Relaxed structures from a DFT study of the reaction WOF4* → WF4* + O* on Si-terminated tetragonal WSi2(112) precovered with 4.8 CH3 per nm²

They can include metastable forms and reference structures, such as a clean host or a free molecule. Learned potentials proposed many of the starting structures, and made any amorphous part.

A slab (C6H18Si60W24), relaxed in rev-vdW-DF2 with the first 48 atoms held:
108
Lattice="12.8777 0 0 -3.2607 9.6582 0 0 0 27.5" pbc="T T F"
Si 3.079 3.092 6
Si 9.518 3.092 6
Si -0.154 6.311 6
Si 6.285 6.311 6
Si 3.051 9.531 6
Si 9.49 9.531 6
Si 5.51 2.3 6.67
Si 11.949 2.3 6.67
Si 2.276 5.519 6.67
Si 8.715 5.519 6.67
Si -0.957 8.739 6.67
Si 5.482 8.739 6.67
W 1.479 1.485 7.322
W 7.918 1.485 7.322
W 4.685 4.705 7.322
W 11.124 4.705 7.322
W 1.451 7.924 7.322
W 7.89 7.924 7.322
Si 3.887 0.671 7.973
Si 10.326 0.671 7.973
Si 0.654 3.89 7.973
Si 7.093 3.89 7.973
Si 3.86 7.109 7.973
Si 10.299 7.109 7.973
Si 3.085 3.098 8.643
Si 9.524 3.098 8.643
Si -0.148 6.317 8.643
Si 6.29 6.317 8.643
Si 3.057 9.537 8.643
Si 9.496 9.537 8.643
W 5.493 2.283 9.294
W 11.932 2.283 9.294
W 2.26 5.503 9.294
W 8.699 5.503 9.294
W -0.973 8.722 9.294
W 5.465 8.722 9.294
Si 1.462 1.468 9.946
Si 7.901 1.468 9.946
Si 4.668 4.688 9.946
Si 11.107 4.688 9.946
Si 1.435 7.907 9.946
Si 7.874 7.907 9.946
Si 3.893 0.676 10.616
Si 10.332 0.676 10.616
Si 0.66 3.896 10.616
Si 7.099 3.896 10.616
Si 3.866 7.115 10.616
Si 10.304 7.115 10.616
W 3.081 3.093 11.26
W 9.507 3.104 11.271
W -0.15 6.322 11.279
W 6.299 6.313 11.273
W 3.048 9.529 11.289
W 9.507 9.529 11.295
Si 5.497 2.315 11.87
Si 11.959 2.305 11.885
Si 2.281 5.504 11.895
Si 8.712 5.524 11.881
Si 5.485 8.735 11.891
Si -0.979 8.731 11.997
Si 1.503 7.87 12.578
Si 7.916 1.468 12.718
Si 11.091 4.677 12.725
Si 1.482 1.483 12.783
Si 4.658 4.677 12.768
Si 7.847 7.894 12.794
W 10.325 0.705 13.124
W 0.664 3.937 13.145
W 3.896 7.113 13.145
W 3.957 0.698 13.171
W 7.111 3.922 13.185
W 10.286 7.061 13.168
Si 12.616 0.008 13.851
Si 3.06 3.027 13.864
Si 9.505 3.039 13.866
Si -0.204 6.273 13.894
Si 6.254 6.274 13.883
Si 3.097 9.445 13.894
Si 5.741 2.198 14.331
Si 11.902 2.47 14.526
Si 2.542 5.363 14.525
Si 8.834 5.413 14.515
Si 5.658 8.709 14.517
Si 0.416 8.481 14.73
H -2.441 7.545 15.19
C -2.829 8.619 15.286
H -1.991 9.171 15.741
H 9.222 8.529 16.008
C 11.893 2.418 16.433
C 2.612 5.257 16.427
C 8.787 5.424 16.421
C 5.602 8.678 16.423
C 0.702 8.407 16.612
H 3.659 5.073 16.719
H 11.103 1.759 16.825
H -0.006 2.062 16.793
H -1.135 3.436 16.827
H 1.985 4.433 16.799
H 8.195 4.576 16.794
H 9.811 5.358 16.825
H 8.33 6.355 16.792
H 4.944 7.881 16.801
H 1.782 8.375 16.824
H 6.617 8.524 16.823
H 5.239 9.652 16.787
H 2.289 6.194 16.898
H 0.219 7.539 17.082
H 0.304 9.333 17.054
